First-principles data

| Formula | Case | Functional | Remark | Axial ⁹¹Zr hyperfine coupling b (A∥ = a + 2b) [MHz] |
|---|---|---|---|---|
| baddeleyite (zirconium(IV) oxide) | Nb–Sr complex (Nb_Zr–Sr_Zr), charge -2, spin 1/2, about C1 symmetry, nucleus: Zr with 7 O at 2.06 to 2.27 Å, 3.41 Å from the atom with the most spin | HSE06 | hardly checked against measurements for such a metal; the isotropic part lacks core polarization | -0.46 |